Compound & Space group & System & Functional & Remark & Result \\
\hline
Br$_{6}$CdCs$_{2}$Pb & Fm$\bar{3}$m, No. 225 & +2% (001) biaxial strain, out-of-plane dimension fixed & hybrid DFT (HSE06) & - & calculated band gap 2.6 eV \\
BeLiP & P4/nmm, No. 129 & - & GW (G0W0@LDA) & - & calculated band gap 2.1 eV \\
InO$_{4}$ScZn & R3m, No. 160 & [1$\bar{1}$00] axis strained uniaxially by +3% & MACE-MPA-0+D3(BJ) (machine-learned potential) & - & volume 13 Å³ per atom \\
AsCdClPb & P3m1, No. 156 & - & rev-vdW-DF2 & - & density 6.497 g/cm³; mean distance to the nearest neighbour 2.873 Å; lattice constant a 3.569 Å; lattice constant c 19.92 Å; mean distance from the As site to its 3 nearest neighbours 2.523 Å \\
MgAg2In & Fm-3m & -4.5% uniaxial strain along [111] & PBE+D3 & - & uniaxial stress, positive in tension -6.400 GPa \\
β-silver telluride & P2$_{1}$/c, No. 14 & +1.5% (001) biaxial strain, out-of-plane dimension fixed & DFT (r2SCAN) & - & density of states within about 0.4 eV of the Fermi level 0.139 states/eV per atom; energy relative to the unstrained cell 3.878 meV/atom; mean in-plane stress, positive in tension 1.708 GPa \\
Mo$_{2}$SeTe$_{3}$ & P3m1, No. 156 & +1.2% equibiaxial strain in (0001) & GLLB-SC & - & calculated smallest direct gap 0.909 eV \\
CdTe$_{2}$Zn & P3m1, No. 156 & [11$\bar{2}$0] axis strained uniaxially by -1% & DFT-PBE & - & lattice constant a 4.512 Å; lattice constant c 7.470 Å; density 5.498 g/cm³; mean distance to the nearest neighbour 2.725 Å; shortest distance from Te to its first shell of neighbours 2.680 Å; longest distance from Te to its first shell of neighbours 2.854 Å \\
MoS$_{3}$Se$_{3}$W$_{2}$ & - & two-dimensional crystal, +2.4% in-plane uniaxial strain perpendicular to the shortest lattice vector & HSE06@PBE & doubtful & electron affinity 3.3 eV \\
GeO$_{7}$Si$_{2}$Zn & C2, No. 5 & - & MACE-MPA-0 (machine-learned potential) & without LO-TO splitting & highest zone-center phonon 1045 cm⁻¹ \\
Zr2NiZnAl2 & C2/m & - & DFT-PBE & - & volume 17 Å³ per atom \\
PtS$_{2}$Se$_{4}$Zr$_{2}$ & P3m1, No. 156 & - & DFT (LDA) & doubtful: it includes the strain energy of another functional's geometry & formation energy -1.1 eV per atom \\
B$_{2}$NP & Cm, No. 8 & - & PBE+D3 & - & lowest optical phonon at the zone centre (negative if imaginary) 279.7 cm⁻¹ \\
As$_{2}$Mg$_{4}$O$_{9}$ & P$\bar{3}$, No. 147 & at a pressure of 8 GPa & DFT (r2SCAN) & doubtful & hole mass (harmonic mean over directions) 2.346 m_e \\
BrCu$_{3}$I$_{2}$ & Cc, No. 9 & - & GFN1-xTB (tight binding) & - & hole mass (harmonic mean over directions) 1.157 m_e; shear modulus (Hill average) 15.54 GPa; Young's modulus (Hill average) 42.38 GPa; highest zone-centre vibration of the computed cell 189.6 cm⁻¹; energy relative to the Imm2 order 0.115 meV/atom \\
PbLa2Cu2O6 & I4/mmm & - & DFT-PBE & - & formation energy -2.0 eV per atom \\